{"compound": "InGaAl2O6", "space_group": "R3", "system": "neutral Al vacancy (site 1 of 2), 40-atom cell", "method": "PBE+D3(BJ)", "net μ_spin per cell [μB]": 3, "maximum local spin moment [μB]": 0.343}